r2SCAN+U run on NiSeO3 in Pnma finished: 1D u_rms(Ni) at 298 K = 0.072 angstrom, 1D u_rms(Se) at 298 K = 0.065 angstrom, 1D u_rms(O) at 298 K = 0.079 angstrom
r2SCAN+U run on AgMo3O6(PO4)2 in P21/m finished: magnetization M = 0.05 μB per atom